Computed values

Compound & Symmetry & Case & Functional & Remark & Result \\
\hline
ReMo4S5Se5 & P1 & Cl dopant on a Se site (site 4 of 5), 1 in 10 & DFT-LDA & doubtful: the cells may differ in a second way, such as a distortion that only some of them made, so their differences needn't come from the stated change & electronic DOS in a window of about ±0.4 eV centered on the Fermi energy 0.338 states/eV per atom; total magnetization of the cell 0.004 μ_B; max. atomic spin moment m$_{s}$ 0.002 μ_B \\
monoclinic V$_{3}$Mo$_{8}$ & C2/m, #12 & - & r2SCAN+SOC & - & volume 14.9 Å^3/atom \\
tetragonal BeZnGe$_{2}$As$_{4}$ & I$\bar{4}$, #82 & - & DFT-LDA & - & CBM effective mass 0.20 m_e \\
NbWSSe3 & Pmn21 & - & r2SCAN meta-GGA & - & electronic DOS in a window of about ±0.4 eV centered on the Fermi energy 0.390 states/eV per atom \\
Zr3TaSi4C8 & P1 & - & SevenNet-l3i5 (machine-learned potential) & - & volume 12.9 Å^3/atom \\
GdGa2 & P6/mmm & - & HSE06 hybrid DFT & - & calculated bandgap 0.00 eV \\
orthorhombic CuAu$_{11}$Si$_{2}$ & Immm, #71 & middle pair & r2SCAN meta-GGA & - & d$_{min}$(Cu–Cu) 4.162 angstrom \\
monoclinic Ag$_{2}$CdGeSe$_{3}$Te(010) slab & Cm, #8 & slab thickness = 4.2 Å & GGA-PBEsol & - & electron affinity (EA) 4.03 eV \\
orthorhombic TaCoSi & Pnma, #62 & neutral Co-on-Si antisite defect, 24 atoms per supercell, pure elements as reference & GGA-PBEsol & - & ΔE$_{f}$ 2.33 eV \\
μ-Nb$_{7}$Fe$_{6}$(10$\bar{1}$1) slab & - & slab thickness = 12.6 Å & r2SCAN meta-GGA & - & net magnetic moment μ 1.06 Bohr magnetons per atom \\
alpha2-Ti$_{3}$Al & - & As substituting for Ti, substituted fraction x = 1/18 & HSE06 hybrid DFT & - & calculated E$_{LUMO}$ − E$_{HOMO}$ 0.000 eV \\
orthorhombic La$_{4}$RuCu$_{2}$Au & Pmm2, #25 & - & r2SCAN meta-GGA & - & electronic DOS in a window of about ±0.4 eV centered on the Fermi energy 0.761 states/eV per atom; G$_{H}$ 16.75 GPa; Young's modulus (Voigt–Reuss–Hill average) 45.93 GPa; E$_{mix}$ (ref. La$_{4}$RuCu$_{3}$ and La$_{4}$RuAu$_{3}$, both Pmm2) 5.094 meV/atom; Poisson's ratio from the Hill-averaged bulk and shear moduli 0.371; longitudinal sound velocity v$_{l}$ (polycrystalline) 3.204 km s⁻¹ \\
LiSr3IrO6 & R-3c & Pd substituting for Ir, 1 in 4 & r2SCAN+rVV10 & - & substitution energy 0.88 eV \\
tetragonal TaIr$_{2}$Ga(100) slab & I4/mmm, #139 & slab thickness = 4.0 Å & r2SCAN meta-GGA & - & average nearest-neighbor distance 2.673 angstrom; film thickness t from the outermost nuclear positions 2.562 angstrom; closest atom–atom distance 2.634 angstrom \\
NbCo2Al3 & P4/mmm & Cd substituting for Al (8-fold site), 1 in 12 & r2SCAN+rVV10 & - & substitution energy 2.53 eV \\
orthorhombic Sc$_{8}$C$_{2}$BiPb$_{3}$ & Amm2, #38 & - & GGA-PBEsol & doubtful: it relaxed to a cell whose proportions differ from the given one's by over 8% & E$_{f}$ -0.71 eV/atom \\
orthorhombic ordered FeSi$_{1.75}$Ge$_{0.25}$ & Imm2, #44 & - & optPBE-vdW & - & E$_{f}$ -0.08 eV/atom \\
LaAg6Al6 & C2/m & - & GGA-PBEsol & - & electronic DOS in a window of about ±0.4 eV centered on the Fermi energy 0.320 states/eV per atom \\
triclinic Pt$_{7}$Cu$_{4}$ & P$\bar{1}$, #2 & - & MEAM (force field) & without LO-TO splitting & highest Γ-point phonon frequency 189 cm^-1 \\
monoclinic ordered CsRbAgP$_{0.5}$As$_{0.5}$ & Pm, #6 & - & r2SCAN meta-GGA & - & directional harmonic mean hole mass ⟨1/m$_{h}$*⟩⁻¹ 1.605 m_e; E$_{mix}$ (ref. Cs$_{4}$Ag$_{2}$PAs and Rb$_{4}$Ag$_{2}$PAs, both Amm2) 1.965 meV/atom \\
Cu2BiSbS2F4 & Amm2 & - & r2SCAN meta-GGA & doubtful: the cell and its end members may not have kept one structure & E$_{mix}$ (ref. CuBiSF$_{2}$ and CuSbSF$_{2}$, both Cmcm) 6.562 meV/atom \\
ZrNb4Mn5 & P4/mmm & (110) surface, 8.6 Å film & r2SCAN meta-GGA & - & electronic DOS in a window of about ±0.2 eV centered on the Fermi energy 0.616 states/eV per atom; spin polarization ratio near the Fermi energy -35.20 %; max. atomic spin moment m$_{s}$ 3.185 μ_B \\
tetragonal Y$_{4}$CS$_{3}$(100) slab & I4/mmm, #139 & slab thickness = 5.4 Å & PET-OMat-S (machine-learned potential) & - & surface energy 0.57 J m-2 \\
NbVCo2 & P4/mmm & - & HSE06 hybrid DFT & doubtful: it includes the strain energy of another functional's geometry & E$_{f}$ -0.10 eV/atom \\